Simulation summary

NbSi$_2$ film grown by thermal ALD from sequential NbCl$_5$ and Si$_2$H$_6$ exposures, in that order, on Si-terminated NbSi$_2$(10-12), doses: 10 Pa for 2 s then 100 Pa for 10 s, with 5 s purges / a mean-field microkinetic model on r2SCAN+rVV10//rev-vdW-DF2 (worse than guessing on published processes) (remark: this model missed its lab check; some by-products' volatility is assumed; saturation is unsure, as dense layers rebuild the surface; no growth of NbSi2; that may be false, as this functional puts deposition too far uphill; the outcome rests on a by-product's vapour pressure, which is very unsure) / net Nb gain per ALD cycle at a substrate temperature of 100 °C: 0.00 atoms/nm² / net Si gain per ALD cycle at a substrate temperature of 100 °C: 0.00 atoms/nm²